Calculated properties

Mn at the Σ13 (510)[001] STGB in fcc Cu, one solute atom per 0.98 nm² by r²SCAN (remark: only its sign was checked against measurements) => Rice-Wang strengthening energy per solute atom (positive = strengthening, negative = embrittling), solute in its most stable site on either fracture surface 0.40 eV, ΔW_sep (solute at its lowest-energy fracture-surface site) 0.07 J m-2